Relaxed structures from a DFT study of these cases:
- a 2-atom Mn cluster on Al(111)
- a single Mn adatom on Al(111)
- a 3-atom Mn cluster on Al(111)
- a 4-atom Mn cluster on Al(111)
- a 5-atom Mn cluster on Al(111)
- a 6-atom Mn cluster on Al(111)

They can include metastable forms and reference structures, such as a clean host or a free molecule. Learned potentials proposed many of the starting structures, and made any amorphous part.

A slab (Al64Mn5, net moment 0.5 μB), relaxed in PBEsol with the first 32 atoms held:
69
Lattice="11.3542 0 0 5.6771 9.833 0 0 0 25.558" pbc="T T F"
Al 1.419 0.819 2.012
Al 4.258 0.819 2.012
Al 7.096 0.819 2.012
Al 9.935 0.819 2.012
Al 2.838 3.277 2.012
Al 5.677 3.277 2.012
Al 8.516 3.277 2.012
Al 11.354 3.277 2.012
Al 4.258 5.735 2.012
Al 7.096 5.735 2.012
Al 9.935 5.735 2.012
Al 12.773 5.735 2.012
Al 5.677 8.194 2.012
Al 8.516 8.194 2.012
Al 11.354 8.194 2.012
Al 14.193 8.194 2.012
Al 2.838 1.639 4.33
Al 5.677 1.639 4.33
Al 8.516 1.639 4.33
Al 11.354 1.639 4.33
Al 4.258 4.097 4.33
Al 7.096 4.097 4.33
Al 9.935 4.097 4.33
Al 12.773 4.097 4.33
Al 5.677 6.556 4.33
Al 8.516 6.556 4.33
Al 11.354 6.556 4.33
Al 14.193 6.556 4.33
Al 7.096 9.014 4.33
Al 9.935 9.014 4.33
Al 12.773 9.014 4.33
Al 15.613 9.014 4.33
Al 14.099 9.772 6.504
Al 0.036 0.002 6.593
Al 2.841 0.017 6.644
Al 4.24 2.483 6.599
Al 9.951 2.494 6.629
Al 5.669 4.935 6.631
Al 8.512 4.949 6.608
Al 11.337 4.886 6.649
Al 4.312 7.345 6.577
Al 12.682 7.35 6.624
Al 7.126 7.381 6.623
Al 9.94 7.401 6.608
Al 5.681 0.011 6.728
Al 7.092 2.447 6.665
Al 12.737 2.456 6.729
Al 14.182 4.932 6.658
Al 9.66 0.683 8.623
Al 14.202 7.904 8.705
Al 5.616 3.431 8.922
Al 8.5 3.516 8.899
Al 10.034 5.836 8.95
Al 5.899 8.263 8.909
Al 4.304 0.923 8.968
Al 2.808 3.303 8.972
Al 12.704 5.594 8.992
Al 7.134 5.855 8.984
Al 8.766 8.237 8.966
Al 1.608 0.808 9.095
Al 4.313 5.745 9.164
Al 6.988 1.21 9.296
Al 11.646 8.445 9.333
Al 11.224 2.878 9.499
Mn 14.014 9.434 10.537
Mn 10.989 0.268 10.56
Mn 9.119 1.944 10.731
Mn 15.667 7.842 10.821
Mn 9.566 0.204 12.399

A slab (Al64Mn6, net moment 0.1 μB), relaxed in r2SCAN+rVV10 with the first 32 atoms held:
70
Lattice="11.284 0 0 5.642 9.7722 0 0 0 25.4" pbc="T T F"
Al 1.41 0.814 2
Al 4.232 0.814 2
Al 7.052 0.814 2
Al 9.874 0.814 2
Al 2.821 3.257 2
Al 5.642 3.257 2
Al 8.463 3.257 2
Al 11.284 3.257 2
Al 4.232 5.7 2
Al 7.052 5.7 2
Al 9.874 5.7 2
Al 12.694 5.7 2
Al 5.642 8.143 2
Al 8.463 8.143 2
Al 11.284 8.143 2
Al 14.105 8.143 2
Al 2.821 1.629 4.303
Al 5.642 1.629 4.303
Al 8.463 1.629 4.303
Al 11.284 1.629 4.303
Al 4.232 4.072 4.303
Al 7.052 4.072 4.303
Al 9.874 4.072 4.303
Al 12.694 4.072 4.303
Al 5.642 6.515 4.303
Al 8.463 6.515 4.303
Al 11.284 6.515 4.303
Al 14.105 6.515 4.303
Al 7.052 8.958 4.303
Al 9.874 8.958 4.303
Al 12.694 8.958 4.303
Al 15.516 8.958 4.303
Al 8.442 4.896 6.544
Al 2.818 0.017 6.585
Al 8.469 0.003 6.603
Al 11.275 0.014 6.598
Al 1.424 2.442 6.593
Al 4.222 2.434 6.587
Al 7.039 2.418 6.562
Al 9.894 2.417 6.58
Al 2.839 4.88 6.606
Al 5.636 4.892 6.603
Al 11.312 4.877 6.569
Al 4.232 7.325 6.584
Al 7.04 7.35 6.582
Al 12.692 7.328 6.596
Al 9.878 7.357 6.575
Al 11.275 9.762 6.606
Al 8.45 3.248 8.743
Al 9.867 5.69 8.733
Al 5.608 3.172 8.845
Al 7.025 0.714 8.896
Al 1.4 0.835 8.917
Al 4.21 0.79 8.933
Al 2.858 3.243 8.937
Al 11.377 3.248 8.874
Al 12.783 5.708 8.899
Al 7.056 5.824 8.877
Al 14.123 8.131 8.884
Al 5.614 8.201 8.889
Al 8.396 8.231 8.868
Al 9.845 0.794 9.025
Al 4.245 5.719 8.981
Al 11.301 8.115 8.987
Mn 7.209 2.389 10.911
Mn 5.825 4.72 10.94
Mn 8.474 4.854 10.924
Mn 11.233 5.028 10.928
Mn 9.638 7.206 10.91
Mn 9.902 2.659 10.967

A slab (Al64Mn6, net moment 0.1 μB), relaxed in r2SCAN+rVV10 with the first 32 atoms held:
70
Lattice="11.284 0 0 5.642 9.7722 0 0 0 25.4" pbc="T T F"
Al 1.41 0.814 2
Al 4.232 0.814 2
Al 7.052 0.814 2
Al 9.874 0.814 2
Al 2.821 3.257 2
Al 5.642 3.257 2
Al 8.463 3.257 2
Al 11.284 3.257 2
Al 4.232 5.7 2
Al 7.052 5.7 2
Al 9.874 5.7 2
Al 12.694 5.7 2
Al 5.642 8.143 2
Al 8.463 8.143 2
Al 11.284 8.143 2
Al 14.105 8.143 2
Al 2.821 1.629 4.303
Al 5.642 1.629 4.303
Al 8.463 1.629 4.303
Al 11.284 1.629 4.303
Al 4.232 4.072 4.303
Al 7.052 4.072 4.303
Al 9.874 4.072 4.303
Al 12.694 4.072 4.303
Al 5.642 6.515 4.303
Al 8.463 6.515 4.303
Al 11.284 6.515 4.303
Al 14.105 6.515 4.303
Al 7.052 8.958 4.303
Al 9.874 8.958 4.303
Al 12.694 8.958 4.303
Al 15.516 8.958 4.303
Al 8.466 0.005 6.601
Al 11.27 0.013 6.591
Al 1.426 2.447 6.587
Al 4.198 2.427 6.595
Al 7.075 2.428 6.568
Al 9.889 2.44 6.606
Al 2.827 4.873 6.615
Al 5.617 4.903 6.551
Al 8.497 4.88 6.554
Al 11.319 4.879 6.554
Al 9.864 7.337 6.595
Al 12.693 7.329 6.559
Al 7.051 7.358 6.59
Al 15.501 7.353 6.582
Al 8.447 9.758 6.585
Al 11.265 9.753 6.57
Al 7.052 5.678 8.748
Al 5.649 3.254 8.762
Al 9.998 5.689 8.835
Al 4.164 0.73 8.88
Al 6.976 0.742 8.862
Al 1.387 0.819 8.872
Al 8.573 3.334 8.911
Al 11.355 3.26 8.878
Al 12.737 5.697 8.896
Al 4.188 5.802 8.896
Al 11.262 8.106 8.904
Al 5.598 8.215 8.894
Al 14.068 8.18 8.905
Al 9.864 0.848 9
Al 8.413 8.116 9.025
Al 2.848 3.218 9.059
Mn 5.459 1.767 10.935
Mn 8.532 6.164 10.937
Mn 8.181 1.698 10.977
Mn 7.004 4.053 10.957
Mn 4.416 4.255 11.002
Mn 5.86 6.566 10.954

A slab (Al64Mn6, net moment 8.6 μB), relaxed in r2SCAN+rVV10 with the first 32 atoms held:
70
Lattice="11.284 0 0 5.642 9.7722 0 0 0 25.4" pbc="T T F"
Al 1.41 0.814 2
Al 4.232 0.814 2
Al 7.052 0.814 2
Al 9.874 0.814 2
Al 2.821 3.257 2
Al 5.642 3.257 2
Al 8.463 3.257 2
Al 11.284 3.257 2
Al 4.232 5.7 2
Al 7.052 5.7 2
Al 9.874 5.7 2
Al 12.694 5.7 2
Al 5.642 8.143 2
Al 8.463 8.143 2
Al 11.284 8.143 2
Al 14.105 8.143 2
Al 2.821 1.629 4.303
Al 5.642 1.629 4.303
Al 8.463 1.629 4.303
Al 11.284 1.629 4.303
Al 4.232 4.072 4.303
Al 7.052 4.072 4.303
Al 9.874 4.072 4.303
Al 12.694 4.072 4.303
Al 5.642 6.515 4.303
Al 8.463 6.515 4.303
Al 11.284 6.515 4.303
Al 14.105 6.515 4.303
Al 7.052 8.958 4.303
Al 9.874 8.958 4.303
Al 12.694 8.958 4.303
Al 15.516 8.958 4.303
Al 2.838 4.856 6.523
Al 0.017 0.009 6.575
Al 5.666 -0.001 6.611
Al 1.417 2.445 6.608
Al 4.263 2.418 6.608
Al 7.071 2.438 6.588
Al 9.883 2.475 6.562
Al 5.667 4.874 6.603
Al 8.44 4.905 6.597
Al 11.258 4.859 6.566
Al 7.027 7.327 6.62
Al 9.848 7.322 6.574
Al 12.693 7.333 6.574
Al 15.511 7.334 6.613
Al 8.487 9.769 6.579
Al 14.123 9.76 6.611
Al 12.652 5.61 8.691
Al 9.979 0.98 8.811
Al 4.23 5.571 8.802
Al 11.186 8.077 8.844
Al 1.485 0.832 8.895
Al 7.213 0.842 8.947
Al 2.885 3.14 8.907
Al 5.701 3.219 8.911
Al 8.461 3.329 8.884
Al 9.776 5.704 8.911
Al 8.411 8.159 8.889
Al 5.611 8.295 8.943
Al 4.349 0.764 9.013
Al 11.318 3.316 9.018
Al 6.959 5.771 9.045
Al 14.014 7.967 9.022
Mn 13.953 4.964 10.829
Mn 11.476 6.393 10.876
Mn 14.945 9.46 10.928
Mn 4.781 6.9 10.968
Mn 12.167 9.175 10.999
Mn 13.683 7.291 11.886

A slab (Al64Mn6, net moment 1.3 μB), relaxed in r2SCAN+rVV10 with the first 32 atoms held:
70
Lattice="11.284 0 0 5.642 9.7722 0 0 0 25.4" pbc="T T F"
Al 1.41 0.814 2
Al 4.232 0.814 2
Al 7.052 0.814 2
Al 9.874 0.814 2
Al 2.821 3.257 2
Al 5.642 3.257 2
Al 8.463 3.257 2
Al 11.284 3.257 2
Al 4.232 5.7 2
Al 7.052 5.7 2
Al 9.874 5.7 2
Al 12.694 5.7 2
Al 5.642 8.143 2
Al 8.463 8.143 2
Al 11.284 8.143 2
Al 14.105 8.143 2
Al 2.821 1.629 4.303
Al 5.642 1.629 4.303
Al 8.463 1.629 4.303
Al 11.284 1.629 4.303
Al 4.232 4.072 4.303
Al 7.052 4.072 4.303
Al 9.874 4.072 4.303
Al 12.694 4.072 4.303
Al 5.642 6.515 4.303
Al 8.463 6.515 4.303
Al 11.284 6.515 4.303
Al 14.105 6.515 4.303
Al 7.052 8.958 4.303
Al 9.874 8.958 4.303
Al 12.694 8.958 4.303
Al 15.516 8.958 4.303
Al 9.836 2.381 6.398
Al 8.504 4.895 6.413
Al 7.033 2.417 6.494
Al 11.363 4.926 6.455
Al 4.224 2.428 6.623
Al 12.671 2.44 6.566
Al 2.841 4.867 6.595
Al 12.679 7.329 6.593
Al 9.899 7.384 6.575
Al 2.827 0.007 6.672
Al 5.651 4.84 6.746
Al 4.271 7.275 6.713
Al 7.069 7.289 6.712
Al 5.699 9.685 6.688
Al 5.665 0.001 6.808
Al 14.129 9.72 6.77
Al 10.007 3.958 8.437
Mn 7.493 3.959 8.467
Mn 8.718 6.241 8.547
Mn 1.509 1.019 8.663
Al 10.157 1.226 8.733
Al 2.702 3.239 8.889
Al 7.214 1.514 8.982
Al 12.312 5.449 8.985
Al 4.125 0.832 9.098
Al 3.722 5.74 9.085
Al 13.369 7.953 9.112
Al 10.582 7.716 9.247
Al 5.262 3.439 9.28
Al 6.343 6.041 9.348
Al 4.826 8.275 9.308
Al 7.72 8.467 9.277
Al 11.706 2.983 10.253
Mn 8.704 0.069 10.528
Mn 9.015 2.78 10.598
Al 10.063 5.324 10.647
Al 11.764 9.563 10.646
Mn 11.423 0.388 10.819

A slab (Al64Mn6, net moment 0.6 μB), relaxed in RPBE with the first 32 atoms held:
70
Lattice="11.4993 0 0 5.7497 9.9587 0 0 0 25.8846" pbc="T T F"
Al 1.437 0.83 2.038
Al 4.313 0.83 2.038
Al 7.187 0.83 2.038
Al 10.062 0.83 2.038
Al 2.875 3.319 2.038
Al 5.75 3.319 2.038
Al 8.624 3.319 2.038
Al 11.499 3.319 2.038
Al 4.313 5.809 2.038
Al 7.187 5.809 2.038
Al 10.062 5.809 2.038
Al 12.936 5.809 2.038
Al 5.75 8.298 2.038
Al 8.625 8.298 2.038
Al 11.499 8.298 2.038
Al 14.374 8.298 2.038
Al 2.875 1.66 4.385
Al 5.75 1.66 4.385
Al 8.625 1.66 4.385
Al 11.499 1.66 4.385
Al 4.313 4.15 4.385
Al 7.187 4.15 4.385
Al 10.062 4.15 4.385
Al 12.936 4.15 4.385
Al 5.75 6.639 4.385
Al 8.625 6.639 4.385
Al 11.499 6.639 4.385
Al 14.374 6.639 4.385
Al 7.187 9.129 4.385
Al 10.062 9.129 4.385
Al 12.936 9.129 4.385
Al 15.812 9.129 4.385
Al 8.587 5.003 6.625
Al 2.872 0.016 6.688
Al 8.628 0.005 6.739
Al 11.48 0.019 6.705
Al 1.456 2.486 6.701
Al 4.304 2.483 6.693
Al 7.165 2.457 6.666
Al 10.088 2.452 6.69
Al 2.905 4.977 6.734
Al 5.744 4.989 6.744
Al 11.545 4.967 6.669
Al 4.313 7.459 6.698
Al 7.175 7.498 6.695
Al 10.075 7.509 6.682
Al 12.931 7.459 6.722
Al 11.495 9.936 6.733
Al 8.62 3.336 8.821
Al 10.038 5.792 8.81
Al 5.726 3.175 9.006
Al 11.618 3.321 9.026
Al 14.396 8.264 9.034
Al 5.696 8.393 9.027
Al 8.535 8.424 9.033
Al 7.132 0.672 9.096
Al 4.277 0.787 9.07
Al 1.397 0.864 9.055
Al 2.933 3.297 9.083
Al 13.065 5.801 9.092
Al 7.186 6.005 9.059
Al 4.367 5.807 9.211
Al 11.502 8.217 9.213
Al 9.977 0.828 9.272
Mn 7.48 2.457 10.949
Mn 6.072 4.712 11.049
Mn 8.644 4.924 10.955
Mn 11.351 5.156 10.969
Mn 9.751 7.236 10.982
Mn 10.073 2.808 11.07

A slab (Al64Mn6, net moment 1.8 μB), relaxed in PBEsol with the first 32 atoms held:
70
Lattice="11.3542 0 0 5.6771 9.833 0 0 0 25.558" pbc="T T F"
Al 1.419 0.819 2.012
Al 4.258 0.819 2.012
Al 7.096 0.819 2.012
Al 9.935 0.819 2.012
Al 2.838 3.277 2.012
Al 5.677 3.277 2.012
Al 8.516 3.277 2.012
Al 11.354 3.277 2.012
Al 4.258 5.735 2.012
Al 7.096 5.735 2.012
Al 9.935 5.735 2.012
Al 12.773 5.735 2.012
Al 5.677 8.194 2.012
Al 8.516 8.194 2.012
Al 11.354 8.194 2.012
Al 14.193 8.194 2.012
Al 2.838 1.639 4.33
Al 5.677 1.639 4.33
Al 8.516 1.639 4.33
Al 11.354 1.639 4.33
Al 4.258 4.097 4.33
Al 7.096 4.097 4.33
Al 9.935 4.097 4.33
Al 12.773 4.097 4.33
Al 5.677 6.556 4.33
Al 8.516 6.556 4.33
Al 11.354 6.556 4.33
Al 14.193 6.556 4.33
Al 7.096 9.014 4.33
Al 9.935 9.014 4.33
Al 12.773 9.014 4.33
Al 15.613 9.014 4.33
Al 8.46 4.953 6.493
Al 2.83 0.028 6.614
Al 11.33 0.022 6.643
Al 4.26 2.448 6.623
Al 7.07 2.416 6.566
Al 9.975 2.409 6.594
Al 1.449 2.455 6.638
Al 11.416 4.905 6.57
Al 4.26 7.361 6.642
Al 7.078 7.406 6.626
Al 9.964 7.435 6.594
Al 2.887 4.909 6.673
Al 5.683 4.927 6.702
Al 12.767 7.36 6.69
Al 11.352 9.8 6.67
Al 14.194 9.831 6.706
Al 8.539 3.32 8.617
Al 9.854 5.72 8.616
Al 5.707 3.048 8.926
Al 11.485 3.34 8.918
Al 8.412 8.355 8.904
Al 4.214 0.742 8.982
Al 1.323 0.888 8.997
Al 2.934 3.228 8.998
Al 12.973 5.692 9.026
Al 7.11 6.004 9.029
Al 14.223 8.115 8.983
Al 5.594 8.328 8.954
Al 6.98 0.536 9.052
Al 4.401 5.662 9.19
Al 9.739 0.866 9.301
Al 11.319 7.951 9.339
Mn 7.596 2.381 10.632
Mn 8.568 4.767 10.642
Mn 11.107 5.247 10.673
Mn 9.339 6.973 10.78
Mn 9.995 2.913 10.907
Mn 6.239 4.487 10.884

A slab (Al64Mn6, net moment 7.9 μB), relaxed in RPBE with the first 32 atoms held:
70
Lattice="11.4993 0 0 5.7497 9.9587 0 0 0 25.8846" pbc="T T F"
Al 1.437 0.83 2.038
Al 4.313 0.83 2.038
Al 7.187 0.83 2.038
Al 10.062 0.83 2.038
Al 2.875 3.319 2.038
Al 5.75 3.319 2.038
Al 8.624 3.319 2.038
Al 11.499 3.319 2.038
Al 4.313 5.809 2.038
Al 7.187 5.809 2.038
Al 10.062 5.809 2.038
Al 12.936 5.809 2.038
Al 5.75 8.298 2.038
Al 8.625 8.298 2.038
Al 11.499 8.298 2.038
Al 14.374 8.298 2.038
Al 2.875 1.66 4.385
Al 5.75 1.66 4.385
Al 8.625 1.66 4.385
Al 11.499 1.66 4.385
Al 4.313 4.15 4.385
Al 7.187 4.15 4.385
Al 10.062 4.15 4.385
Al 12.936 4.15 4.385
Al 5.75 6.639 4.385
Al 8.625 6.639 4.385
Al 11.499 6.639 4.385
Al 14.374 6.639 4.385
Al 7.187 9.129 4.385
Al 10.062 9.129 4.385
Al 12.936 9.129 4.385
Al 15.812 9.129 4.385
Al 2.902 4.94 6.62
Al 0.015 0.015 6.697
Al 5.776 0.004 6.729
Al 1.458 2.497 6.728
Al 4.348 2.465 6.732
Al 7.213 2.481 6.704
Al 10.075 2.516 6.679
Al 11.456 4.938 6.665
Al 5.789 4.966 6.711
Al 8.604 5.007 6.723
Al 7.148 7.47 6.74
Al 10.024 7.454 6.686
Al 12.925 7.476 6.665
Al 15.812 7.481 6.725
Al 8.653 9.956 6.684
Al 14.393 9.953 6.735
Al 12.874 5.704 8.779
Al 4.321 5.643 8.922
Al 1.546 0.862 9.034
Al 10.204 1.044 9.003
Al 8.626 3.418 9.036
Al 11.362 8.227 8.979
Al 8.552 8.325 9.028
Al 7.404 0.874 9.147
Al 2.957 3.193 9.109
Al 5.831 3.27 9.063
Al 9.945 5.824 9.116
Al 14.261 8.078 9.119
Al 5.714 8.508 9.135
Al 4.467 0.778 9.179
Al 11.55 3.4 9.194
Al 7.064 5.913 9.242
Mn 14.197 5.162 10.888
Mn 11.783 6.547 10.956
Mn 4.781 7.046 11.036
Mn 15.16 9.566 10.966
Mn 12.448 9.275 11.084
Mn 13.939 7.423 11.889

A slab (Al64Mn6, net moment 11.5 μB), relaxed in PBEsol with the first 32 atoms held:
70
Lattice="11.3542 0 0 5.6771 9.833 0 0 0 25.558" pbc="T T F"
Al 1.419 0.819 2.012
Al 4.258 0.819 2.012
Al 7.096 0.819 2.012
Al 9.935 0.819 2.012
Al 2.838 3.277 2.012
Al 5.677 3.277 2.012
Al 8.516 3.277 2.012
Al 11.354 3.277 2.012
Al 4.258 5.735 2.012
Al 7.096 5.735 2.012
Al 9.935 5.735 2.012
Al 12.773 5.735 2.012
Al 5.677 8.194 2.012
Al 8.516 8.194 2.012
Al 11.354 8.194 2.012
Al 14.193 8.194 2.012
Al 2.838 1.639 4.33
Al 5.677 1.639 4.33
Al 8.516 1.639 4.33
Al 11.354 1.639 4.33
Al 4.258 4.097 4.33
Al 7.096 4.097 4.33
Al 9.935 4.097 4.33
Al 12.773 4.097 4.33
Al 5.677 6.556 4.33
Al 8.516 6.556 4.33
Al 11.354 6.556 4.33
Al 14.193 6.556 4.33
Al 7.096 9.014 4.33
Al 9.935 9.014 4.33
Al 12.773 9.014 4.33
Al 15.613 9.014 4.33
Al 11.242 4.848 6.499
Al 2.913 4.871 6.479
Al 12.773 7.379 6.548
Al 2.882 0.011 6.592
Al 5.718 0.015 6.648
Al 7.135 2.441 6.648
Al 5.742 4.891 6.63
Al 7.035 7.392 6.648
Al 9.863 7.355 6.574
Al 11.367 0.079 6.675
Al 4.303 2.427 6.729
Al 9.94 2.452 6.705
Al 8.495 4.956 6.664
Al 15.62 7.412 6.682
Al 14.238 9.814 6.688
Al 12.786 2.525 6.762
Al 12.666 5.468 8.492
Al 4.248 5.48 8.757
Al 11.158 8.102 8.763
Al 1.724 0.858 8.945
Al 8.404 8.216 8.896
Al 5.829 3.233 8.981
Al 8.528 3.52 8.977
Al 7.592 0.968 9.111
Al 9.825 5.807 9.127
Al 13.928 7.763 9.067
Al 5.558 8.678 9.129
Al 4.612 0.762 9.197
Al 2.97 3.144 9.249
Al 6.858 5.972 9.174
Al 10.438 1.589 9.348
Al 11.674 3.893 10.383
Mn 13.934 5.28 10.555
Mn 11.835 6.545 10.56
Mn 4.515 7.025 10.638
Mn 14.892 9.451 10.597
Mn 12.312 9.117 10.676
Mn 13.766 7.473 11.689
